DFT results

[LAK on r2SCAN geometries] amorphous InGaZnO4, O atom (bonded to 2 In, 1 Ga and 1 Zn; 3.31 Å from the defect) at an O vacancy holding two H (charge 0; as two H on metals; the missing O was bonded to 3 In and 1 Ga; nearest metals Ga at 1.7 Å, In at 2.1 Å, In at 2.3 Å, In at 2.6 Å and Zn at 3.4 Å) (remark: such values missed their lab check; a learned potential made the glass): ¹⁷O C_Q = 2.14 MHz
[transition-state theory on optB88-vdW//r2SCAN+rVV10] bare Ru(0001) surface, reaction HfCp(NMe2)3 → Hf(C5H5)(NMe2)2* + NMe2* (HfCp(NMe2)3 = (cyclopentadienyl)tris(dimethylamido)hafnium) at a full inhibitor layer of pyridine (bound by pyridine → pyridine*; 2.5 per nm²), at a gas pressure of 10 Pa, in a 1.57 nm² simulation cell (remark: not checked against measurements; the inhibitors move aside, over an unknown barrier; the product can fall back, so it assumes a further step that takes 1 s; with estimated vibrations): log10 of the site-normalised net rate (s⁻¹) at 150 °C, parallel reactions not considered = -15.4, log10 of the site-normalised net rate (s⁻¹) at 250 °C, parallel reactions not considered = -16.4, log10 of the site-normalised net rate (s⁻¹) at 350 °C, parallel reactions not considered = -17.0
[r2SCAN ΔSCF on r2SCAN+rVV10 geometries] hydroxylated wurtzite ZnO(0001), with 5.6 bridging OH per nm², Cl atom (bonded to Zn of the surface; accepting an H bond from O) of reacted SiCl4 (split into Cl3Si (on O) and Cl (on Zn)), coverage 0.92 per nm² (remark: its lab check passed, but had no case like this; the slab has an unscreened polarization field; the slab's own field lowers the top's lines by roughly 0.2 eV against the substrate's; other products may be lower): chlorine 2p3/2 ionisation energy referred to the adsorbate-free surface's vacuum level after calibration against a single measured line = 201.27 eV
[ωB97M-V//ωB97X-D3(BJ)] reactant complex of the gas-phase oxidative addition RhCp(CO) + CH3OH → RhH(CH3O)Cp(CO), spin-zero state (remark: not checked against measurements): relative enthalpy at 298 K (vs. separated reactants) = -84.7 kJ/mol
[r2SCAN + Boltzmann transport with a constant mean free path] SrNi12B6 (R-3m), r2SCAN lattice parameters and atomic positions (remark: not checked against measurements): transverse orbital magnetoresistance ratio averaged over three axes for field times mean free path of 100 T nm = 2.4 %, transverse orbital magnetoresistance ratio averaged over three axes for field times mean free path of 1000 T nm = 47 %, orbital contribution to the longitudinal magnetoresistance at Bλ = 100 T nm, averaged over x, y and z = 1.1 %, orbital contribution to the longitudinal magnetoresistance at Bλ = 1000 T nm, averaged over x, y and z = 22 %
[HSE06-D3(BJ)//r2SCAN+rVV10] fluorinated monoclinic ZrO2(-111), with 18.0 F per nm², ligand transfer F* + BCl3 → Cl* + BFCl2, which hands Cl to a top Zr atom (originally bonded to 5 F and 3 O), 1.33 nm² cell (remark: not checked against measurements; includes a rearrangement after desorption; the starting site has a lower form; the surface is metastable, as it has a lower form): product desorption energy = -0.20 eV
[ωB97M-V//r2SCAN+rVV10] 5-fold site on the GaF3(01-12) surface, reaction Ga* + 3 F* + 2 Al(CH3)3(g) → Ga vacancy + GaF(CH3)2(g) + 2 AlF(CH3)2(g) at a top Ga atom (originally bonded to 5 F), 2.01 nm² surface cell (remark: r2SCAN+rVV10 missed its lab check on which materials etch): overall reaction energy, normalized per atom removed = 1.80 eV
[ωB97M-V//r2SCAN+rVV10] MgF2(110), reaction Mg(CO)* + CO(g) → Mg(CO)2* at a top Mg atom (originally bonded to 5 F), 1.58 nm² surface cell (remark: not checked against measurements; a state may be metastable): reaction energy for uptake of the ligand = 1.65 eV
[rev-vdW-DF2//r2SCAN+rVV10] amorphous Al2O3 with 7.2 OH per nm², reaction [C2H3O2]* + Mo(cht)(CO)3 → [C2H3O2]Mo(cht)(CO)2* + CO (Mo(cht)(CO)3 = tricarbonyl(cycloheptatriene)molybdenum) at a full inhibitor layer of acetic acid (bound by AcOH + OH* → C2H3O2* + H2O; 5.4 per nm²), less one molecule per cell,, 1.11 nm² cell (remark: not checked against measurements; one patch of a glass that a learned potential made; the reference layer relaxed to a lower form; the slab has a lower form): reaction energy from the separated reactants to the adsorbed products = 0.55 eV, ΔE_r for non-interacting reactants going to non-interacting products = 0.79 eV
[ωB97M-V/C-PCM//B3LYP-D4] aqueous cleavage of the Si-O bond of Si(OSiH3)2(SiH3)-OSiH3 (a cluster model of silicon's native oxide) by HF2⁻, 3 additional explicit water molecules, 1 M etchant, associative mechanism (remark: this method missed its lab check; the change with temperature is unreliable): log₁₀(k_TST/s⁻¹) per bond (80 °C, [etchant] = 1 M) = 2.7
[ωB97M-V//r2SCAN+rVV10] HfF4(100), reaction Hf(CF3COO)2* + F* + CF3COOH(g) → Hf(CF3COO)3* + HF(g) at a top Hf atom (originally bonded to 6 F), 1.52 nm² cell (remark: not checked against measurements): reaction energy for uptake of the ligand = -0.58 eV
[r2SCAN] HfRuGe (P-62m), r2SCAN lattice parameters and atomic positions: mean Fermi velocity v_F = 5.45 ×10⁵ m/s
[rev-vdW-DF2] solid W(C5H15N2Si)(NtBu)2Br (C5H15N2Si has SMILES CN(C)[N-][Si](C)(C)C), ordered representation of a disordered molecular crystal, in space group P21/c, primitive cell containing 4 formula units (remark: this method missed its lab check on differences between like compounds; this functional's sublimation energies depend on the pseudopotentials): magnitude of the static lattice energy (vibrations neglected) = 117.8 kJ/mol, Δ_subH at 298 K (approximated by static Δ_subE − 2RT) = 112.8 kJ/mol, ΔE (crystal → unrelaxed gas-phase molecules) = 123.0 kJ/mol, ΔE_relax (isolated molecule, crystal geometry → optimized geometry) = -5.2 kJ/mol
[optB88-vdW//PBE0-D3(BJ)] gas-phase reaction SiH(CH3)3 → Si(CH3)2 + CH4 (remark: not checked against measurements): heat of reaction, ΔH, at 298 K = 211.6 kJ/mol
[HSE06 on r2SCAN geometries] amorphous phase of In-Ga-Zn-O with 10:1:1 cation stoichiometry, In atom (neighbours O at 2.13, 2.14, 2.16, 2.23 and 2.23 Å; nearest metal Zn at 3.09 Å; 2.7 Å from the defect) at an O vacancy (charge +1; the missing O was bonded to 4 In; nearest metals In at 2.2 Å, In at 2.3 Å, In at 2.4 Å and In at 2.7 Å) (remark: a learned potential made the glass; it may ionize in a larger cell; this form is never the stable one in HSE06): s-orbital spin population in the atom's PAW sphere = 0.011 electrons, p component of the local spin magnetization in the PAW sphere = 0.001 electrons, d contribution to the atomic spin moment inside the PAW sphere = 0.000 electrons
[r2SCAN+rVV10] (101) facet of SiO2 (α-cristobalite) terminated by OCH3 at an areal density of 4.9 nm⁻², band of the symmetric C-H stretch of CH3 bonded to O (8 modes per cell), cell area 1.6 nm²: average interatomic distance in the bonds that stretch = 1.094 angstrom, Cartesian interatomic force constant along the bond = 29.5 eV/Å²